RPBE//rev-vdW-DF2 predicts that the reaction Zn(C2H5)(acac)* → Zn(C2H5)* + acac* on Ni(111) (acac: acetylacetonate) (remark: this method puts whole depositions too far uphill) has a reaction energy at infinite separation of the adsorbed species of -0.35 eV.
r2SCAN+rVV10//rev-vdW-DF2 gives CH3NH2* → CH3NH* + H* on Mo(321) (remark: not checked against measurements) a reaction energy at infinite separation of the adsorbed species of -1.39 eV.
ωB97M-V//r2SCAN+rVV10 gives the reaction Si(nPr)(OMe)3 → Si(nPr)(OMe)2* + OMe* (Si(nPr)(OMe)3 = trimethoxy(propyl)silane) on amorphous Ta2O5 with 4.7 OH per nm² (1.27 nm² cell) (remark: not checked against measurements; one patch of a glass that a learned potential made; the slab has a lower form) a reaction energy from the separated reactants to the adsorbed products, with the surface annealed of -1.58 eV.
RPBE//rev-vdW-DF2 predicts that the reaction Ru(acac)2(CO)2* → Ru(CH3C(O)CHC(CH2)O)(acac)(CO)2* + H* on Ru(0001) (acac: acetylacetonate) (remark: this method puts whole depositions too far uphill) has a reaction energy at infinite separation of the adsorbed species of -0.78 eV.
optB88-vdW//rev-vdW-DF2 predicts that the reaction CH3CH2CH2CH* → CH3CH2CH2C* + H* on Al/Rh-terminated RhAl(110) (remark: not checked against measurements) has a reaction energy at infinite separation of the adsorbed species of -0.06 eV.
r2SCAN+rVV10 predicts that the reaction [C4H9S]* + Hf(OiPr)4 → OiPr* + [C4H9S]Hf(OiPr)3* (Hf(OiPr)4 = tetraisopropoxohafnium) at a full inhibitor layer of butanethiol (bound by BuSH → C4H9S* + ½ H2; 6.1 per nm²) on Cu (111), bare (1.48 nm² of surface per supercell) (remark: not checked against measurements; a product has no bond to the surface, and might desorb; a surface atom is drawn up, over an unknown barrier; the separated products may be too high) has a reaction energy between isolated reactants and isolated products of 4.90 eV.
optB88-vdW//r2SCAN+rVV10 gives the reaction [C5H7O2]* + Ru(dmbd)(CO)3 → [C5H7O2]Ru(dmbd)(CO)2* + CO (Ru(dmbd)(CO)3 = tricarbonyl(2,3-dimethylbutadiene)ruthenium) at a full inhibitor layer of acetylacetone (enol) (bound by Hacac + NH2* → C5H7O2* + NH3; 3.4 per nm²) on a-Si3N4 slab terminated by NH2 (4.3 nm⁻²) and NH (4.3 nm⁻²) (1.16 nm² of surface per supercell) (remark: not checked against measurements; its edge-sharing tetrahedra may be unusually reactive; one patch of a glass that a learned potential made; the slab has a lower form) a reaction energy before product desorption, relative to the separated reactants of 0.28 eV and a reaction energy between isolated reactants and isolated products of 0.57 eV.
r2SCAN+rVV10//rev-vdW-DF2 predicts that the reaction Co(CH3NC(CH2)NCH3)* → Co* + CH3NC(CH2)NCH3* on Si-terminated CoSi2(111) (remark: this method puts whole depositions too far uphill) has a reaction energy at infinite separation of the adsorbed species of -0.51 eV.
rev-vdW-DF2 gives 1,3-CHD* → cyclo[CCHCH2CH2CHCH]* + H* on the Co(0001) surface (chd: 1,3-cyclohexadiene) (remark: not checked against measurements) a reaction energy at infinite separation of the adsorbed species of 0.20 eV.
RPBE//rev-vdW-DF2 gives SiH2CH3* → SiHCH3* + H* on the Si-terminated Mo3Si(110) surface (remark: not checked against measurements) a reaction energy at infinite separation of the adsorbed species of 0.15 eV.
rev-vdW-DF2//r2SCAN+rVV10 gives the reaction H2 → H* + H* on clean C54-TiSi2(001) (1.57 nm² of surface per supercell) (remark: not checked against measurements; the slab has a lower form) a reaction energy before product desorption, relative to the separated reactants of -0.45 eV.
RPBE//rev-vdW-DF2 predicts that c-[CCH(O)CHCHCHCH2]* + O* → c-[CCH(O)CHCHCHCH]* + OH* on Rh(211) (remark: not checked against measurements) has a reaction energy at infinite separation of the adsorbed species of -0.38 eV.